Calculated properties

cubic Y2O3 (Ia-3), Ca on Y's site next to Hf on Y's site, charge -1, spin 1/2, on the Y site with 6 O at a mean 2.28 Å and the Y site with 6 O at a mean 2.28 Å, about C1 symmetry, nucleus: Y with 6 O at 2.27 to 2.35 Å, with the most spin
functional: r2SCAN on HSE06 geometries
local spin population from Voronoi analysis: 0.175 electrons

zinc blende boron monophosphide, point defect Cr_B, charge state -1
functional: r²SCAN
onsite force constant Φii of the chromium atom along any direction: 26.6 eV/Å²

monoclinic ZrO2 (P21/c), Fe on Zr's site, net spin 5 μB at charge +1 and 4 μB at charge 0
functional: r2SCAN + one-dimensional multiphonon theory with HSE06 coupling
remark: the spin is unsure; the host also self-traps holes; from an extrapolated curve; such values missed their lab check badly, and real capture can be far faster
hole capture cross section by direct multiphonon emission at 300 K for the defect in charge state 0: 2.8e-17 cm²

OH-terminated amorphous Ta2O5 (4.7 OH nm⁻²), N atom (in C6H17HfN2O; bonded to 2 C and Hf; one of 2 alike) of the adsorbed product of the step O-Hf(NEtMe)3* + H2O → O-Hf(NEtMe)2(OH)* + HNEtMe (earlier: Hf(NEtMe)4 binds at O-H and loses NEtMe as HNEtMe), adsorbed at an areal density of 0.79/nm²
functional: PBEsol ΔSCF on r2SCAN+rVV10 geometries
remark: not checked against measurements; one small patch, and a learned potential made the glass; the surface is metastable, as it has a lower form; the product may have lower forms
N 1s BE shift with respect to N attached to 2 C and one Hf in gas-phase tetrakis(ethylmethylamino)hafnium: -0.69 eV

β-Si3N4(10-10) surface terminated with 4.5 NH2 and 4.5 NH per nm², band of the wag of NH2 bonded to Si (mixed with the motion of the slab's own bonds; 6 modes per cell), simulation cell of 1.3 nm²
functional: PBEsol
remark: such values missed their lab check in r2SCAN+rVV10; less sure, as it couples to atoms that were held
intensity-weighted ⟨ν̃_harm⟩: 713 1/cm

SiO2 on Si0.5Ge0.5(001) pseudomorphic to Si, Si dangling bond (backed by two Si and one Ge, a model of the Pb1 centre) near the interface, 1.0 Å into the Si0.5Ge0.5 from interface 1, total charge -1, reaction: Si-H + H in a bond of the channel → bare Si + H2
functional: HSE06 + transition-state theory with a kT/h prefactor
remark: one path at one site in one model; the bonds that change differ from those named; the products have a lower arrangement; this method missed its lab check
log10(k_reverse [s⁻¹]) at 125 °C, incl. ZPE: 0.1
log10(k_reverse [s⁻¹]) at 400 °C, incl. ZPE: 5.5

α-cristobalite SiO2(101) with 4.9 single silanols per nm², band of the skeletal bend at C bonded to O and Ru (mixed with the skeletal bend at Ru bonded to two C and three O; the higher in wavenumber of 2 such; 2 modes per cell) at the reacting site after the step O-Ru(C5H5)(CO)2* + H2O → O-Ru(OH)(CO)2* + CpH (earlier: RuCpEt(CO)2 binds at O-H and loses Et as C2H6), 1.6 nm² cell
functional: r2SCAN+rVV10
remark: such values missed their lab check in r2SCAN+rVV10; the product may have lower forms
lowest harmonic frequency in the band: 527 1/cm
harmonic wave number of the uppermost mode in the band: 556 1/cm

GaSe/HfSSe van der Waals heterostructure with GaSe below and HfSSe above, AbbA BcA stacked, HfSSe sequence Se-Hf-S from the bottom, site order bottom to top, uppercase = anion, coherently strained layers
functional: optB86b-vdW
remark: not checked against measurements; sensitive to the choice of valence shells
interlayer distance between facing atomic planes: 3.137 Å

Ge(111), with one H on each top Ge atom, reaction Ge-H* + Si2Cl6 → Ge-Si(SiCl3)Cl2* + HCl (ligand exchange on a hydrogen-ended surface; SiCl3 = trichlorosilyl), 1.25 nm² cell
functional: transition-state theory on HSE06-D3(BJ)//r2SCAN+rVV10
remark: not checked against measurements
log10(rate/s⁻¹) per free site from the gas at 1 Torr, 100 °C: -19.9
log10(rate/s⁻¹) per free site from the gas at 1 Torr, 200 °C: -15.5
log10(rate/s⁻¹) per free site from the gas at 1 Torr, 300 °C: -12.6
log10(rate/s⁻¹) per free site from the gas at 1 Torr, 400 °C: -10.6
log10 k_ads→TS (k in s⁻¹) at 100 °C: -14.3
log10 k_ads→TS (k in s⁻¹) at 200 °C: -8.6

rhombohedral lanthanum aluminium oxide (R-3c, #167), Hf_Al-Sr_La associate, most stable configuration of each charge state
functional: HSE06
remark: rough, as the host's stress is far from linear; the supercell may bias an open shell's anisotropy; not checked against measurements
change in defect formation energy at -1.5% volumetric strain under hydrostatic deformation, charge state +1, Fermi level at the VBM: 316 meV
change in defect formation energy at +1.5% volumetric strain under hydrostatic deformation, charge state +1, Fermi level at the VBM: -304 meV
formation energy at +2% (001) biaxial strain relative to the unstrained crystal, charge state +1, Fermi level at the valence band maximum: -581 meV
strain-induced shift in formation energy for the lowest-energy defect orientation, uniaxial stress along [100], -1% strain, q = +1, EF = E_VBM: 139 meV
strain-induced shift in formation energy for the lowest-energy defect orientation, uniaxial stress along [100], +1% strain, q = +1, EF = E_VBM: -66 meV

O vacancy near the interface of orthorhombic HfO2(100) on amorphous SiO2, in o-HfO2, 0.7 Å away from interface 1
functional: HISS
remark: one site in one model; shallow levels aren't counted; the defect moves or rebonds away from this site
q_stable at EF = E_VBM of orthorhombic HfO2: 2 e
lowest-energy charge state with the Fermi level at the conduction-band minimum of orthorhombic HfO2: -2 e

gaseous GeCpCl3, name: trichloro(cyclopentadienyl)germane
functional: binary-encounter-Bethe (BEB) theory on Hartree-Fock orbitals with an ωB97M-V threshold
remark: this method missed its lab check
maximum total electron-impact ionization cross section: 21.9 Å²

amorphous indium zinc oxide with an atomic In:Zn ratio of 1:5, In atom (with a share of the trapped electrons; neighbours O at 2.15, 2.25 and 2.48 Å; nearest metal Zn at 2.71 Å; 2.31 Å from the defect) at an O vacancy holding one H (charge -1; as H on metal; the missing O was bonded to 2 In and 2 Zn; nearest metals Zn at 1.8 Å, Zn at 2.0 Å, In at 2.3 Å, In at 2.7 Å and Zn at 3.4 Å)
functional: HSE06 on r2SCAN geometries
remark: such values missed their lab check, which had only other elements; a learned potential made the glass; it may ionize in a larger cell; metals trap two of the electrons, and in HSE06 such forms are almost never as stable as charge +1
¹¹⁵In NMR quadrupolar coupling parameter C_Q: 280 MHz
quadrupolar asymmetry parameter ηQ: 0.54

Al3Ir (P63/mmc), free-standing 0.46 nm thick (10-10) film, 4 atomic layers, both faces Al-terminated
functional: r²SCAN
remark: partly reconstructed from the ideal cut
separation of atomic planes 1 and 2 from the top after relaxation: 1.180 Å
separation of atomic planes 2 and 3 from the top after relaxation: 1.220 Å
separation of atomic planes 3 and 4 from the top after relaxation: 1.180 Å

HCO adsorbed on Ru(10-15) precovered with 1.2 chd per nm², 1.69 nm² cell, chd: 1,3-cyclohexadiene
functional: rev-vdW-DF2
remark: this method missed its lab check on clean surfaces; the clean surface's cell may differ in width
shift in adsorption energy vs. the clean surface (positive if weaker): 0.24 eV

*CH3O → *CH3 + *O on Mo5Si3(110) (Si-terminated)
functional: r2SCAN+rVV10//rev-vdW-DF2
remark: not checked against measurements
surface reaction energy ΔE, each adsorbate in its own cell: -1.08 eV

hydroxylated monoclinic HfO2 (-111) facet with 2.3 terminal OH and 2.3 μ-OH groups per nm², C atom (in C5H12CuSi; bonded to H, C, Si and Cu) of the adsorbed product of the step O-H* + Cu(hfac)(vtms) → O-Cu(vtms)* + Hhfac (vtms = vinyltrimethylsilane), adsorbed at an areal density of 0.76/nm²
functional: r2SCAN on r2SCAN+rVV10 geometries
remark: the product may have lower forms; less sure, as electrons probably drifted into a level that the hole pulls down
Bader charge of C with the core hole (hole charge included): -1.41 e
ΔN_Bader of the adsorbate (core-hole state minus ground state, overestimates charge transfer): 0.22

Ge DB with Ge_2O backbonding near the HfO2/Ge(001) interface, 0.4 Å into the Ge from interface 2, the lower (001) face of Ge against HfO2, total charge 0, reaction: Ge-H → bare Ge + H in a nearby bond
functional: r2SCAN + harmonic transition-state theory
remark: one path at one site in one model; only H's modes are counted; no tunnelling; not checked against measurements
ratio of forward rate constants for H and D, kf(H)/kf(D), at 125 °C: 1.9
ratio of forward rate constants for H and D, kf(H)/kf(D), at 400 °C: 1.6
hydrogen-to-deuterium isotope effect on the backward reaction rate at 125 °C: 1.6
hydrogen-to-deuterium isotope effect on the backward reaction rate at 400 °C: 1.5

vacancy-compensated N-doped Hf0.5Zr0.5O2 (monoclinic, P21/c) with 3.12% N on anion sites and 1.56% vacancies on O sites, film constrained in plane to the (001) net of the polar phase, biaxially strained by -2%, own lowest-energy orientation, alloy modeled by one Hf16Zr16O61N2 SQS
functional: r2SCAN+rVV10
ρ: 8.179 g cm⁻³
effective frequency of the polar phonons: 369 1/cm

W_Hf near the amorphous HfO2/WSe2 monolayer heterointerface, 5.9 Å deep in the a-HfO2 layer measured from interface 1, bonded to 7 O
functional: TASK
remark: one site in one model; the same calculation in HSE06 missed its lab check
effective correlation energy U for defect charge q = +1: 0.08 eV

amorphous gallium zinc oxide with an atomic Ga:Zn ratio of 1:5, O atom (bonded to 2 Ga and 2 Zn; to 2 Ga and 1 Zn without the defect; 3.68 Å from the defect) at an O vacancy holding one H (charge -1; as H on metal; the missing O was bonded to 1 Ga and 3 Zn; nearest metals Ga at 1.6 Å, Zn at 1.8 Å, Zn at 2.1 Å, Zn at 2.7 Å and Ga at 3.2 Å)
functional: LAK on r2SCAN geometries
remark: such values missed their lab check; a learned potential made the glass; metals trap two of the electrons, and in HSE06 such forms are almost never as stable as charge +1
C_Q(¹⁷O): -3.66 MHz

the reactant complex of the gas-phase oxidative addition RuCl2(CO)2 + CH3OH → RuH(CH3O)Cl2(CO)2, singlet
functional: ωB97X-D3(BJ)
r(O–H) of the scissile bond: 0.97 Å
O-H Mayer bond order (bond broken by the reaction): 0.92
Ru–O distance (bond formed in the reaction): 2.12 Å
Mayer bond order of the new Ru–O bond made by the reaction: 0.31
Ru–H distance (bond formed in the reaction): 2.55 Å
Mayer bond order of the new Ru–H bond made by the reaction: 0.00

h-boron nitride, Be_B-Be_B associate, at the measured lattice, charge +1, spin 3/2, about C1 symmetry, nucleus: Be with 4 N at 1.62 to 1.95 Å, part of the defect, 1.62 Å from the atom with the most spin
functional: DD-PBE0 on HSE06 geometries
isotropic hyperfine coupling constant for ⁹Be: 4.15 MHz
⁹Be anisotropic hyperfine parameter b (A∥ = a + 2b): 0.26 MHz
beryllium-9 nuclear quadrupole coupling constant (NQCC): 0.84 MHz
local spin population from Voronoi analysis: 0.000 electrons

amorphous In-Zn oxide (In:Zn = 5:1), In atom (with a share of the trapped electrons; neighbours O at 2.09, 2.19, 2.27 and 2.56 Å; nearest metal In at 3.20 Å; 1.71 Å from the defect) at an O vacancy with one H 3.4 Å away (charge -1; as H on metal; the missing O was bonded to 3 In and 1 Zn; the metals nearest to the vacant site are In at 1.7 Å, In at 2.0 Å, In at 2.4 Å, In at 2.5 Å and Zn at 3.7 Å)
functional: HSE06 on r2SCAN geometries
remark: such values missed their lab check, which had only other elements; a learned potential made the glass; the structure isn't a minimum in HSE06; it may ionize in a larger cell; metals trap two of the electrons, and in HSE06 such forms are almost never as stable as charge +1
¹¹⁵In NMR quadrupolar coupling parameter C_Q: -275 MHz
quadrupolar asymmetry parameter ηQ: 0.86